C1 Ge3 Si2 in P3m1, #156 ((11-20) plane strained biaxially by +2.4%, remaining dimensions unchanged) was studied in GFN1-xTB (tight binding), where its density of states within about 0.2 eV of the Fermi level equals 0.148 states/eV per atom, its energy relative to the unstrained cell equals 13.40 meV/atom and its mean in-plane stress, positive in tension equals 4.231 GPa.

C4 Cs1 N4 Rb3 in Fmm2, #42 was studied in HSE06, where its volume equals 28.1 Å³/atom.

Within SevenNet-0 (machine-learned potential), Ag1 Bi1 Ga2 Te2 in I-4m2, #119 (remark: without LO-TO splitting) is found to have a highest zone-center phonon frequency of 180 cm-1.

Lu1 Se4 Ta1 in P2/c, #13 (under uniaxial strain of -3% in the [010] direction) was studied in PET-OMat-S (machine-learned potential), where its volume equals 24.5 Å³/atom.

ZrTi2W in P4/mmm was studied in PBEsol (remark: doubtful), where its resistivity from phonons at 300 K (in the basal plane) equals 57.41 μΩ cm, its resistivity from phonons at 300 K (along c) equals 97.94 μΩ cm, its electron-phonon coupling constant λ equals 1.734 and its electrons' mean free path at 300 K equals 1.022 nm.

Al3 Ga4 N5 P2 in Cm, #8 was studied in r2SCAN+D3(BJ) (remark: doubtful: it includes the strain energy of another functional's geometry), where its formation energy equals -0.74 eV/atom.

Within PBEsol, SrCoF6 in R-3m (+2.25% uniaxial strain along [1-100]) is found to have a density of states within about 0.2 eV of the Fermi level of 0.780 states/eV per atom, a spin polarisation near the Fermi level of -99.97 % and a largest spin moment on one atom of 0.736 μB.

Within MACE-MPA-0 (machine-learned potential), MoMnFeAl in P4mm (+3.6% biaxial strain in the (100) plane, other dimensions held) is found to have a lowest optical phonon at the zone centre (negative if imaginary) of 121.0 cm⁻¹.